PBE0-D3(BJ) on r2SCAN+rVV10 geometries run on P-doped amorphous SiO2 (PSG) with eight Si atoms for every P atom (simulation cell Si32P4O74), reaction P-O + H2 → P-H + H-O of one molecule with one P-O bond, for one 1.55 Å P–O bond chosen for a low-energy transition state, attacked P bonded to 4 O, leaving O bonded to 1 P and 1 Si with a bond angle of 147° (remark: not checked against measurements; the glass is a bond-switching model) finished: energy of the molecule beside the bond before it reacts (relative to the free gas and the empty glass) = -0.03 eV